DFT results

Nb$_{2}$RhIr in P4/mmm was studied in DFT-r2SCAN, where its η$_{Q}$(Nb) equals 0.09. La2Ag3Au4 in Fmmm was studied in DFT-r2SCAN, where its η$_{Q}$(La) equals 0.04, its principal component of the electric field gradient at the gold site equals -13.7 ×10²¹ V/m² and its η$_{Q}$(Au) equals 0.81. Within DFT-r2SCAN, Ir$_{2}$TaSi in Cmcm is found to have a η$_{Q}$(Si) of 0.29. Within r2SCAN+rVV10, Ba$_{4}$AgGa in P4/mmm is found to have a η$_{Q}$(Ag) of 0.00 and a η$_{Q}$(Ga) of 0.00. La4Ag in I4/m was studied in DFT-r2SCAN, where its η$_{Q}$(La) equals 0.20, its principal component of the electric field gradient at the silver site equals 2.06 ×10²¹ V/m² and its η$_{Q}$(Ag) equals 0.00. MgPt$_{2}$Si$_{2}$ in C2/m was studied in DFT-r2SCAN, where its η$_{Q}$(Si) equals 0.08. Within DFT-r2SCAN, Rh$_{2}$Ir in Immm is found to have a η$_{Q}$(Rh) of 0.12, a principal component of the electric field gradient at the iridium site of -3.27 ×10²¹ V/m², a η$_{Q}$(Ir) of 0.21, a magnitude of the Ir quadrupole coupling constant of 64.6 MHz and a max. NQR freq. (Ir) of 32.5 MHz. Ta2NbIr3 in Imma was studied in DFT-r2SCAN, where its η$_{Q}$(Nb) equals 0.75. Y$_{2}$IrGe$_{2}$ in P4/mbm was studied in DFT-r2SCAN, where its η$_{Q}$(Y) equals 0.83, its principal component of the electric field gradient at the iridium site equals -1.52 ×10²¹ V/m², its η$_{Q}$(Ir) equals 0.00, its magnitude of the Ir quadrupole coupling constant equals 30.0 MHz and its max. NQR freq. (Ir) equals 15.0 MHz. Within r2SCAN+rVV10, PdPtTe$_{4}$ in P2/m is found to have a η$_{Q}$(Pd) of 0.17, a principal component of the electric field gradient at the platinum site of 6.87 ×10²¹ V/m² and a η$_{Q}$(Pt) of 0.00. K$_{2}$RaPb$_{4}$ in C2/c was studied in DFT-r2SCAN, where its η$_{Q}$(Ra) equals 0.11. Ba$_{2}$AgOsO$_{6}$ in I4/m was studied in DFT-r2SCAN, where its η$_{Q}$(Ag) equals 0.56. Within DFT-r2SCAN, AcZrAsO$_{2}$ in Cmcm is found to have a η$_{Q}$(As) of 0.02. Within DFT-r2SCAN, CoIr in C2/m is found to have a η$_{Q}$(Co) of 0.21, a principal component of the electric field gradient at the iridium site of -6.52 ×10²¹ V/m² and a η$_{Q}$(Ir) of 0.54. Within r2SCAN+rVV10, Pt$_{3}$Bi$_{5}$Te in P2/m is found to have a η$_{Q}$(Te) of 0.59. Ba$_{2}$Ni$_{2}$Ge in R$\bar{3}$m was studied in r2SCAN+rVV10, where its η$_{Q}$(Ba) equals 0.00 and its η$_{Q}$(Ge) equals 0.00.